| formula | case | functional | remark | ΔETS (vs. separated reactants) [eV] | ETS − EIS, with the adsorbed state as initial state (IS) [eV] | ΔETS = ETS(with inhibitor) − ETS(without inhibitor), best site on each surface [eV] | energy change of reaction from isolated reactants to adsorbed products [eV] | reaction energy including product desorption, relative to the separated reactants [eV] |
|---|---|---|---|---|---|---|---|---|
| amorphous SiO2 surface with an OH density of 4.1 nm⁻² | reaction Mo(CO)6 → Mo(CO)5* + CO at a full inhibitor layer of bis(dimethylamino)dimethylsilane (bound by SiMe2(NMe2)2 + H* → SiC4H12N* + C2H7N; 2.1 per nm²), 1.45 nm² surface unit cell | rev-vdW-DF2//r2SCAN+rVV10 | not checked against measurements; one patch of a glass that a learned potential made; the slab has a lower form | 1.15 | 1.61 | 0.63 | 0.98 | 1.08 |